First-principles data

formula & symmetry & system & functional & surface energy [J/m^2] \\
\hline
strontium disilicide & P4332 & (001) surface plane, film thickness 8.1 Å & PBEsol & 0.97 \\